Simulation summary

formula & symmetry & system & functional & remark & result \\
\hline
interface model of orthorhombic Hf0.5Zr0.5O2(100) on a-SiO2 & - & Hf atom (bonded to 6 O at 1.98 to 2.41 Å and 2 F at 2.09 to 2.35 Å; bonded to the added F; 1.4 Å into the orthorhombic Hf0.5Zr0.5O2 from the interface) at an O vacancy with added 2 F (charge +2; 0.3 Å into the orthorhombic Hf0.5Zr0.5O2 from the interface) in a stack & HSE06 ΔSCF & atoms' shifts narrowly missed their lab check; one small model of the interface; the alloy is an ordered stand-in; the defect has rebonded away from its first site; the frozen core made Hf's shifts 21% too large in test molecules & Hf 4f BE shift vs. the same atom without the defect 1.51 eV \\
amorphous HfO2 on amorphous SiO2 & - & Hf atom (bonded to 5 O at 1.95 to 2.12 Å; 4.5 Å from the defect's centre; 1.3 Å into the amorphous HfO2 from the interface) at an O vacancy with added H (charge +3; 0.9 Å into the amorphous HfO2 from the interface) in a stack & PBEsol ΔSCF on HSE06 geometries & atoms' shifts narrowly missed their lab check; one small model of the interface; includes a wider rearrangement of the stack; atoms move off their sites; the passivant doesn't stay bonded at the defect; the frozen core made Hf's shifts 21% too large in test molecules & Hf 4f BE shift vs. the same atom without the defect 1.09 eV; Hf 4f initial-state shift referenced to the same atom without the defect 1.16 eV; final-state (screening) contribution to the Hf 4f binding energy shift relative to the same atom in the defect-free structure -0.07 eV \\
bixbyite In2O3 & Ia-3 & Hf on In's site next to N on O's site, charge 0, on the In site with 6 O at 2.13 to 2.23 Å, atom: Hf with 1 N at 2.07 Å and 5 O at 2.07 to 2.21 Å, part of the defect & HSE06 ΔSCF on r2SCAN geometries & such values missed their lab check, which had only other elements; the frozen core may make Hf's shifts 10 to 20% too large & Hf 4f XPS chemical shift vs. Hf on the In site (q = +1) -0.86 eV \\
HfO2 on InGa3Zn2O8 (both amorphous) & - & Hf atom (bonded to 6 O at 2.04 to 2.22 Å; 5.2 Å from the defect's centre; at the interface) at an O vacancy with added N (charge +4; spin moment 1 μB; at the interface) in a stack & HSE06 ΔSCF & atoms' shifts narrowly missed their lab check; one small model of the interface; the mean of any spin-split line; includes a wider rearrangement of the stack; atoms move off their sites; the frozen core made Hf's shifts 21% too large in test molecules & Hf 4f chemical shift from the average binding energy in the bulk-like region of the amorphous HfO2 in the absence of the defect 0.49 eV \\
HfO2 on InGaZnO4 (both amorphous) & - & Hf atom (bonded to 6 O at 1.96 to 2.41 Å; 2.8 Å from the defect's centre; 4.6 Å into the amorphous HfO2 from the interface) at interstitial H (charge +1; 3.3 Å into the amorphous HfO2 from the interface) in a stack & r2SCAN ΔSCF on HSE06 geometries & atoms' shifts narrowly missed their lab check; one small model of the interface; the frozen core made Hf's shifts 21% too large in test molecules & Hf 4f BE shift vs. the same atom without the defect 0.31 eV \\
HfO2/SiO2 gate stack on Si0.5Ge0.5(001) biaxially strained to Si & - & Hf atom (bonded to 6 O at 1.97 to 2.20 Å; 4.9 Å into the amorphous HfO2 from the SiO2/HfO2 interface nearest the channel's upper face) in a stack & HSE06 ΔSCF & atoms' shifts narrowly missed their lab check; one small model of the interface; the alloy is an ordered stand-in; a final state kept from drawing electrons into an empty level; the frozen core made Hf's shifts 21% too large in test molecules & Hf 4f binding energy shift relative to the average inside the amorphous HfO2 0.07 eV \\
Hf0.5Zr0.5O2/SiO2/(001) Si heterostructure & - & Hf atom (bonded to 5 O at 1.98 to 2.48 Å; 1.9 Å from the defect's centre; 0.8 Å into the amorphous SiO2 from the SiO2/Hf0.5Zr0.5O2 interface nearest the channel's lower face) at an O vacancy (charge 0; 0.1 Å into the amorphous SiO2 from the SiO2/Hf0.5Zr0.5O2 interface nearest the channel's lower face) in a stack & PBEsol ΔSCF on HSE06 geometries & atoms' shifts narrowly missed their lab check; one small model of the interface; a final state kept from drawing electrons into an empty level; the frozen core made Hf's shifts 21% too large in test molecules; includes this model's interface dipole & Hf 4f chemical shift from the average binding energy in the bulk-like region of the amorphous Hf0.5Zr0.5O2 in the absence of the defect -0.36 eV; Hf 4f initial-state shift with respect to the average binding energy in the interior of the amorphous Hf0.5Zr0.5O2 without the defect -0.19 eV; Hf 4f CLS, screening part (ref. mean line inside defect-free a-Hf0.5Zr0.5O2) -0.17 eV \\
HfO2/SiO2/(110) Si heterostructure & - & Hf atom (bonded to 6 O at 1.94 to 2.44 Å; 2.0 Å from the defect's centre; 3.4 Å into the amorphous HfO2 from the SiO2/HfO2 interface nearest the channel's upper face) at an O vacancy (charge +2; 3.5 Å into the amorphous HfO2 from the SiO2/HfO2 interface nearest the channel's upper face) in a stack & PBEsol ΔSCF on HSE06 geometries & atoms' shifts narrowly missed their lab check; one small model of the interface; includes a wider rearrangement of the stack; atoms move off their sites; the defect has rebonded away from its first site; a final state kept from drawing electrons into an empty level; the frozen core made Hf's shifts 21% too large in test molecules & Hf 4f chemical shift from the average binding energy in the bulk-like region of the amorphous HfO2 in the absence of the defect 0.36 eV; Hf 4f initial-state shift with respect to the average binding energy in the interior of the amorphous HfO2 without the defect 0.37 eV; Hf 4f CLS, screening part (ref. mean line inside defect-free a-HfO2) -0.01 eV \\